First-principles data

We ran r2SCAN ΔSCF on indium gallium oxide (amorphous, 1 In per 5 Ga) (quenched sample no. 2, free of defects) (remark: such values missed their lab check; a learned potential made the glass) and found that its offset of the average oxygen 1s minus indium 3d binding-energy difference from the crystalline In2O3 value is 0.29 eV and its change in mean [BE(O 1s) − BE(Ga 2p)] vs. crystalline β-Ga2O3 is -0.14 eV.

When a single Mo adatom on the Cu(111) surface whose outermost layer is one-quarter In is calculated with r2SCAN+rVV10 (remark: this method missed its lab check on metal adatoms; functionals disagree on its spin; the added element's arrangement is assumed), the adatom adsorption energy, E_ads = E(slab+atom) − E(slab) − E(atom) is -2.852 eV.

When In2O3 (Ia-3) doped with gallium to 4.8×10²⁰ cm⁻³ (1.56% of the indium sites) (ordered neutral dopants, site CN = 6 (O neighbors), undoped-host lattice (r2SCAN), site sym. -3, w/o SOC) is calculated with r2SCAN (remark: the same calculation in HSE06 missed its lab check; another form is close in energy, and other methods may prefer it), the computed ΔE_g on doping (host-like band edges) is -0.013 eV.

When one CO molecule in amorphous SiCN:H with a hydrogen content of 39 at.% (simulation cell Si36N22C28H54) (at one supercell's bottleneck, with a closest C–H contact of 2.14 Å and its centre 2 Å from the nearest atom of the empty host) is calculated with transition-state theory on r2SCAN+rVV10 (remark: not checked against measurements; the glass is a bond-switching model; for the intact gas, which may also react with the glass; uncertain by an order of magnitude or more; a real film may be far more permeable), the log10 P at 25 °C for that cell (dilute-gas permeability P in mol/(m·s·Pa)) is -21.5, the log10 P at 200 °C for that cell (dilute-gas permeability P in mol/(m·s·Pa)) is -19.2 and the log10 P at 400 °C for that cell (dilute-gas permeability P in mol/(m·s·Pa)) is -18.0.

We ran r2SCAN on a-In2O3:H_i (defect charge -1, H bridging two In at 1.93 and 2.03 Å, H to nearest O 2.53 Å) (remark: a learned potential made the glass; this method's wavenumbers just missed their lab check) and found that its highest harmonic vibrational frequency of H is 1225 cm⁻¹ and its q_Bader(H) is -0.46 e.

When the hydrogen–oxygen-vacancy complex in the vicinity of the Si(001)–Al2O3 interface (0.2 Å into the amorphous Al2O3 from interface 1, the upper (001) face of Si against Al2O3) is calculated with r2SCAN (remark: one site in one model; not checked against measurements), the binding energy (positive if bound) relative to interstitial H 6.4 Å into the amorphous Al2O3 (Fermi level at the VBM of Si) is -0.15 eV and the binding energy (positive if bound) relative to interstitial H 6.4 Å into the amorphous Al2O3 (Fermi level at mid-gap of Si) is -0.15 eV.

We ran PBEsol on rescaled r2SCAN geometries (VASP) on In_Si at the ISF on the (111) plane in Si (silicon) (space group No. 227) (net charge -1, measured from its energy on the bulk site) (remark: not checked against measurements) and found that its site energy ΔE in a hexagonal (ABA) stacking environment, 0.4 Å from the central plane of the planar defect is -0.100 eV and its site energy ΔE in a hexagonal (ABA) stacking environment, 2.8 Å from the central plane of the planar defect is -0.067 eV.

We ran harmonic transition-state theory on r2SCAN+rVV10//rev-vdW-DF2 on the reaction Al(C2H5)3I* + ScI2* → Al(C2H5)2I* + Sc(C2H5)I2* on the Al/Sc-terminated Al3Sc(111) surface (remark: the same calculation in rev-vdW-DF2 missed its lab check on barriers; the saddle is only one stage's, and another may be higher; DFT didn't follow the whole path) and found that its 200 °C forward rate constant per site at unit coverages, log10(k/s⁻¹) is 7.8, its 300 °C forward rate constant per site at unit coverages, log10(k/s⁻¹) is 8.7 and its 400 °C forward rate constant per site at unit coverages, log10(k/s⁻¹) is 9.2.

We ran harmonic transition-state theory on r2SCAN+rVV10//rev-vdW-DF2 on the reaction SiH2Cl2* → SiHCl2* + H* on Si-terminated C54-TiSi2(111) precovered with 8.8 Si per nm² (1.36 nm² cell) (remark: the same calculation in rev-vdW-DF2 missed its lab check on clean surfaces' barriers) and found that its log10(k_1/s⁻¹), forward step, T = 200 °C is 3.3, its log10(k_1/s⁻¹), forward step, T = 300 °C is 4.8, its log10(k_1/s⁻¹), forward step, T = 400 °C is 5.9, its 300 °C reverse rate constant per site at unit coverages, log10(k/s⁻¹) is -0.7 and its common logarithm of the reaction probability per molecule striking the surface from the gas at 300 °C is -8.1.

When the gas-phase reaction IrCp(CO)(PEt3) → IrCp(PEt3) + CO is calculated with PBE0-D3(BJ) (remark: not checked against measurements; a species has a lower, rearranged form), the BDE at 298 K is 321.3 kJ mol⁻¹ and the entropy of reaction, ΔS_rxn (T = 298 K, P = 1 bar) is 183 J/(mol K).

When NbRh3 (space group P63/mmc) (r2SCAN structure) is calculated with LAK, the Sharvin conductance per unit area through the (0001) plane is 0.813 ×10¹⁵ S/m², the Sharvin conductance per unit area through the (10-10) plane is 0.743 ×10¹⁵ S/m², the Sharvin conductance per unit area through the (11-20) plane is 0.739 ×10¹⁵ S/m² and the Sharvin conductance per unit area through the (10-11) plane is 0.867 ×10¹⁵ S/m².

When an O atom (neighbours Ga at 1.84 Å (which has 4 O), Ga at 1.95 Å (5 O), Ga at 1.99 Å (6 O)) in amorphous Ga2O3 (quenched sample no. 1, free of defects) is calculated with r2SCAN ΔSCF (remark: not checked against measurements; a learned potential made the glass), the core-electron binding energy shift ΔCEBE of O 1s from the O mean in the defect-free film is -0.35 eV.

When the gas-phase reaction MoF4 + NH3 → MoF3(NH2) + HF is calculated with CCSD(T)//PBE0-D3(BJ) (remark: not checked against measurements), the reaction enthalpy ΔH_r at T = 298 K is 26.7 kJ mol⁻¹.

We ran optB88-vdW//r2SCAN+rVV10 on the reaction HfCp(OMe)3 → C8H13HfO3* + H* (by C-H scission; HfCp(OMe)3 = (cyclopentadienyl)trimethoxohafnium) at a full inhibitor layer of acetylacetone (enol) (bound by Hacac → C5H7O2* + ½ H2; 2.5 per nm²), less one molecule per cell, on clean (0001) facet of Ru (1.57 nm² periodic slab model) (remark: not checked against measurements; other bonds change too) and found that its reaction energy from the separated reactants to the adsorbed products is -0.64 eV.

We ran r2SCAN on Al_Si in NiSi (nickel monosilicide) (space group No. 62) (MnP structure, 96-atom host supercell) (remark: not checked against measurements) and found that its site preference energy (by which it's more stable than Al on Ni's site, in the Si-rich limit) is 1.49 eV and its site preference energy (by which it's more stable than interstitial Al, in the Si-rich limit) is 3.09 eV.

We ran rev-vdW-DF2 on SiMe3(OEt) adsorbed on Mo(110), with half a layer of O in threefold hollows (2×1) (coverage 0.89 per nm², intact) (remark: not checked against measurements; at best metastable, as a reacted form is lower in r2SCAN+rVV10) and found that its E_ad (negative values indicate attraction to the surface) is -0.73 eV.